* P21/c monoclinic phase of HfO$_{2}$ with Sc dopants on 6.25% of cation sites and Nb co-dopants on 6.25%, fully relaxed, single Hf$_{28}$Sc$_{2}$Nb$_{2}$O$_{64}$ SQS: r2SCAN+rVV10 density 9.602 g/cm³, effective polar phonon frequency 344 1/cm
* decomposition CH$_{3}$F* → CH$_{3}$* + F* over Si-terminated IrSi(011), indexed with b < a < c: optB88-vdW//rev-vdW-DF2 (remark: the same calculation in rev-vdW-DF2 missed its lab check; a structure isn't fully relaxed) reaction barrier measured from the adsorbed reactant 0.40 eV, transition-state energy relative to the gas-phase reactant 0.05 eV
* the reaction Ti(N(CH3)2)(NH3)(Cp)* → Ti(N(CH3)2)(NH2)(Cp)* + H* on N/Ti-terminated TiN(100): harmonic transition-state theory on RPBE//rev-vdW-DF2 log10 k$_{f}$(200 °C) in s⁻¹ 9.1, log10 k$_{f}$(300 °C) in s⁻¹ 9.6, log10 k$_{f}$(400 °C) in s⁻¹ 10.0, base-10 logarithm of the per-site reverse rate constant in s⁻¹ at 300 °C and unit coverages 2.1
* polar orthorhombic (space group No. 29) Hf$_{0.5}$Zr$_{0.5}$O$_{2}$ co-substituted with Y (12.5% of cation sites) and Ce (6.25% of cation sites) plus compensating O-site vacancies (3.12% of O sites), zero external stress, single Hf$_{13}$Zr$_{13}$Y$_{4}$Ce$_{2}$O$_{62}$ SQS cell, concerted ferroelectric switching by O migration across the cation layers via Pbcm: r2SCAN+rVV10 (remark: the polar phase is strongly distorted; a more distorted form of the stress-free polar phase is lower) anion switching displacement relative to the cations (mean) 0.844 Å, mean effective charge of an anion over its switching displacement -1.98 e
* zirconium carbide [#225], vacancy-mediated migration of Cu, Zr-substitutional, in a pair with V_Zr, rich limits at Δμ$_{i}$ = 0 or zero vacancy formation energy, whichever is reached first, without other compounds: PBEsol on r2SCAN geometries (remark: the same calculation in r2SCAN missed its lab check; a lower path may be missing; diffusion in real samples may be far faster) activation energy for diffusion including vacancy formation in the zirconium-rich limit 8.09 eV, activation energy for diffusion including vacancy formation in the carbon-rich limit 7.13 eV
* planar-constrained hexagonal h-GaN with 4.17% of the cations replaced by B, wz (0001) in-plane lattice, ε$_{∥}$ = +3%, 1 SQS, Ga$_{46}$B$_{2}$N$_{48}$: LDA (remark: the same calculation in HSE06 missed its lab check) calculated band gap (counting any defect levels) 1.92 eV
* wurtzite Al0.67Sc0.33N with compensating vacancies on 2.08% of the cation sites and compensating vacancies on 2.08% of the N sites, stress-free, one quasi-random Al31Sc16N47 cell: r2SCAN+rVV10 ε$_{⊥}$(0) relative to c at fixed strain 9.59, low-frequency dielectric constant for E ∥ c, clamped cell 14.02
* wurtzite GaN with Ca on 25% of the cation sites and Ti on 25% of the cation sites, stress-free, one quasi-random Ga24Ca12Ti12N48 cell, single domain: r²SCAN (remark: the same calculation in r2SCAN+rVV10 missed its lab check) d$_{33}$ 13.4 pm/V, d$_{31}$ -5.5 pm/V, d$_{15}$ -3.7 pm/V, thin-film piezoelectric coefficient d33,f along c, substrate-clamped 7.33 pm/V
* melt-quenched amorphous InGaZnO$_{4}$ (quench rate 270 K/ps), Zn atom (bonded to 4 O at 1.99 to 2.11 Å), melt-quench model no. 8, without defects: HSE06 on r2SCAN geometries (remark: such values missed their lab check; a learned potential made the glass) ⁶⁷Zn NQCC (C_Q) 33.7 MHz
* the gas-phase reaction Be(OtBu)2 → Be(OH)(OtBu) + Me2C=CH2: transition-state theory on CCSD(T)//PBE0-D3(BJ) (remark: not checked against measurements) log10 k∞ (s⁻¹) at 200 °C -15.5, log10 k∞ (s⁻¹) at 300 °C -10.4, log10 k∞ (s⁻¹) at 400 °C -6.7
* silicon, Ir substitutional (Ir$_{\mathrm{Si}}$), defects of charge +1, ignoring scattering from mobile carriers: PBEsol (partly with r2SCAN force constants) + T-matrix and Boltzmann transport (remark: the same calculation in r2SCAN missed its lab check on dopants that give free carriers; rough, as it's largely extrapolated to long waves; from a small supercell, whose images affect the defect strongly) lattice part of the thermal conductivity at 300 K with 1 × 10²¹ defects per cm³ 14.6 W/m-K
* substrate-free HfO$_{2}$ film with a thickness of 6 cation layers, cut parallel to the (001) plane of the polar Pca21 crystal, polarization along c, per 26 Å² cell: 2 H$_{2}$O on each side, 1 H⁺ removed from the positive side and added to the negative side: r2SCAN+rVV10 (remark: not checked against measurements; sensitive to the arrangement of H) vacuum-level shift on going from the negatively to the positively polarised face 0.74 eV
* silanol-terminated SiO$_{2}$ (α-cristobalite, (101) face) with 4.9 single ≡Si–OH sites per nm², Si atom (in ClH2Si; bonded to 2 H and Cl, and to O of the surface) of the adsorbed product of the step O-SiMe3* + SiH2Cl2 → O-SiH2Cl* + SiMe3Cl (earlier: SiMe3(NMe2) binds at O-H and loses NMe2 as HNMe2), surface concentration Γ = 0.61 nm⁻²: r2SCAN+rVV10 (remark: the product may have lower forms) r(Si-H) 1.47 Å, r(Si-Cl) 2.06 Å, r(Si_ads–O_surf) 1.61 Å, vertical offset Δz from the highest non-H atom of the pre-adsorption surface 1.2 Å
* Al/F co-substituted polar orthorhombic HfO$_{2}$, Al at 6.25% of the cation sublattice and F at 3.12% of the anion sublattice, zero external stress, single Hf$_{30}$Al$_{2}$O$_{62}$F$_{2}$ SQS cell, concerted ferroelectric switching by O migration across the cation layers via Pbcm: r²SCAN (remark: not checked against measurements) barrier height for polarization switching 166.3 meV per formula unit, total energy change on polarization reversal with the dopant configuration frozen 6.1 meV per formula unit, ferroelectric polarization P$_{s}$ along c, half of the total reversal 2P_s 73.4 μC cm⁻²
* 3-hexyne adsorbed on bare Co(0001), molecular adsorbate, areal density 0.68 nm⁻²: r2SCAN+rVV10 minimum C-Co distance between adsorbate C and surface Co 2.03 Å, largest change in carbon-carbon bond length on adsorption 0.182 Å
* reaction Ru(EtCp)(dmpd)* → Ru(cyclo[C(CHCH3)CHCHCHCH])(dmpd)* + H* on Ru(0001) precovered with 1.3 (EtCp) per nm², 1.59 nm² cell, dmpd: 2,4-dimethylpentadienyl: harmonic transition-state theory on optB88-vdW//rev-vdW-DF2 (remark: the same calculation in rev-vdW-DF2 missed its lab check on clean surfaces' barriers; any barrier to entering the layer is left out; may be too fast, as any rise to the separated fragments isn't counted) log10 of the unblocked reaction probability per gas-surface encounter at 300 °C (no blocking by the layer) 0.0
* amorphous Si3N4 with 4.3 NH2 and 4.3 NH per nm², trichloro(cyclopentadienyl)hafnium adsorbed on a full inhibitor layer of acetylacetone (enol) (bound by Hacac + NH2* → C5H7O2* + NH3; 3.4 per nm²), 1.16 nm² cell: r2SCAN+rVV10 (remark: one patch of a glass that a learned potential made; the slab has a lower form) closest Hf···O contact, Hf of the molecule to O of an inhibitor 2.16 Å, Δz of the precursor's Hf from the undisturbed layer's top heavy atom, positive above it 1.6 Å, net Bader charge of the adsorbed molecule -0.08 e
* the gas-phase dissociative electron attachment e⁻ + HfCl2(NH2)2 → HfCl2(NH2) + NH2⁻: CCSD(T)//ωB97X-D3(BJ) (remark: not checked against measurements) thermodynamic energy threshold E$_{thr}$ at 0 K 3.86 eV
* gas-phase reaction e + PdOF → PdO + F⁺ + 2e: CCSD(T)//ωB97X-D3(BJ) (remark: not checked against measurements) thermodynamic energy threshold E$_{thr}$ at 0 K 21.24 eV
* zinc blende GeSi [#216], C interstitial (C$_{\mathrm{i}}$), an ordered alloy, charge 0, atom: Ge with 4 Si at 2.37 to 2.40 Å, 3.3 Å from the defect: PBEsol ΔSCF on r2SCAN geometries (remark: such values missed their lab check; one k-point can split like atoms by about 0.3 eV) change in germanium 2p binding energy from its perfect-crystal value -0.20 eV
* NO* → N* + O* on Ni-terminated δ-Ni$_{2}$Si(100) (b < a < c setting): rev-vdW-DF2 (remark: this method missed its lab check) reaction barrier measured from the adsorbed reactant 1.03 eV
* amorphous In-Ga oxide (In:Ga = 3:1), Ga atom (bonded to 5 O; 2.67 Å from the defect) at an O vacancy holding one H (charge +1; as H on metal; the missing O was bonded to 1 In and 2 Ga; nearest metals Ga at 2.1 Å, In at 2.3 Å, Ga at 2.7 Å, Ga at 3.3 Å and In at 3.5 Å): HSE06 on r2SCAN geometries (remark: such values missed their lab check; a learned potential made the glass) ⁷¹Ga quadrupole coupling C_Q (eQV_zz/h) 34.9 MHz
* the reactant complex of the gas-phase ligand exchange SiHCl3 + Al(C2H5)3 → SiHCl2CH2CH3 + Al(C2H5)2Cl, singlet: PW6B95-D3(BJ)//ωB97X-D3(BJ) (remark: not checked against measurements) enthalpy change from the free reactants at 298 K -27.3 kJ/mol
* gallium nitride, Mn at the Ga position (Mn$_{\mathrm{Ga}}$), charge 0, spin 2, about C3v symmetry, nucleus: Ga with 4 N at 1.93 to 1.96 Å, 3.19 Å from the atom with the most spin, mean of 6 alike: r2SCAN on HSE06 geometries integrated spin magnetization in the atom's Voronoi volume 0.012 electrons
* ZrO$_{2}$($\bar{1}$11) (monoclinic, hydroxylated, bridging OH at 4.5 nm⁻²), F atom (bonded to Zr of the surface; F-surface Zr 2.20 Å) of reacted NF3 (split into NO (with O from the slab, with no bond to the surface) and 3 × F (on Zr)), surface concentration Γ = 0.75 nm⁻²: r2SCAN+rVV10 (remark: other products may be lower) vertical offset Δz from the highest non-H atom of the pre-adsorption surface 0.6 Å
* a-InGaZnO (In:Ga:Zn = 1:3:2), Zn atom (bonded to 3 O; to 4 O without the defect; 3.90 Å from the defect) at an O vacancy holding one H (charge +1; as H on metal; the missing O was bonded to 1 In, 1 Ga and 2 Zn; nearest metals Ga at 1.8 Å, Zn at 1.9 Å, In at 2.4 Å, Zn at 2.6 Å and Ga at 3.6 Å): HSE06 on r2SCAN geometries (remark: such values missed their lab check; a learned potential made the glass) ⁶⁷Zn NQCC (C_Q) 53.8 MHz
* H_i point defect near the interface of a-Al$_{2}$O$_{3}$ on a-In$_{3}$GaZn$_{2}$O$_{8}$, d = 0.2 Å from interface 2 into a-Al$_{2}$O$_{3}$, bonding: 1 O (q = +1), 1 Ga (q = -1), E$_{F}$ = VBM of a-In$_{3}$GaZn$_{2}$O$_{8}$, reference: molecular H$_{2}$: HSE06 (remark: one site in one model; not checked against measurements) defect formation energy E$_{f}$ for q = +1 -2.94 eV, defect formation energy E$_{f}$ for q = -1 3.77 eV
* SiH2(NHtBu)2 adsorbed on bare CoSi2(111), ending in a Si-Co-Si trilayer, coverage 0.91 per nm², intact: r2SCAN+rVV10 (remark: at best metastable, as a reacted form is lower in r2SCAN+rVV10) energy cost of deforming the surface to its adsorbed geometry 0.14 eV, molecular deformation energy on adsorption 0.51 eV, interaction energy of adsorbate and substrate frozen in their adsorbed geometries -1.65 eV, nonlocal vdW term of the adsorption energy -0.76 eV
* tricarbonyl(2,3-dimethylbutadiene)ruthenium adsorbed on diamond(100)-(2×1), with one H on each dimer atom, coverage 0.99 per nm², intact: RPBE-D3//r2SCAN+rVV10 (remark: not checked against measurements) adsorption energy (negative if bound) -0.52 eV
* aqueous cleavage of the B-N bond of B(OH)2-NHBH2 (a cluster model of boron nitride) by H3PO4, 3 additional explicit water molecules, 1 M etchant, associative mechanism: PBE0-D3(BJ)/SMD//B3LYP-D4 (remark: this method missed its lab check) ΔG‡ at 25 °C (maximum rise in G from the reactants or any prior minimum) 78.4 kJ/mol, log10 of the Eyring rate constant per bond (s⁻¹) at 25 °C and 1 M etchant -0.9
* a-In-Zn-O (cation ratio In:Zn = 1:1), H atom (of a hydroxyl; nearest O at 0.993 and 1.67 Å; its O has Zn at 2.02 Å (which has 4 O), In at 2.19 Å (6 O)) at interstitial H (charge -1; as a hydroxyl; nearest metals Zn at 2.5 Å, Zn at 2.5 Å, Zn at 2.6 Å, In at 2.6 Å and In at 2.6 Å): HSE06 on r2SCAN geometries (remark: such values missed their lab check, which had only other elements; a learned potential made the glass; metals trap two of the electrons, and in HSE06 such forms are almost never as stable as charge +1) ²H quadrupolar coupling constant (C_Q) 0.207 MHz, η$_{Q}$ 0.03
* AuCdLa [#189], DFT-r2SCAN optimised crystal structure: HSE06 + Boltzmann transport with a constant mean free path (remark: not checked against measurements) transverse orbital magnetoresistance Δρ/ρ at Bλ = 100 T nm (averaged over three axes) 1.8 %, transverse orbital magnetoresistance Δρ/ρ at Bλ = 1000 T nm (averaged over three axes) 53 %, three-axis-averaged longitudinal orbital magnetoresistance at Bλ = 100 T·nm 0.79 %, three-axis-averaged longitudinal orbital magnetoresistance at Bλ = 1000 T·nm 16 %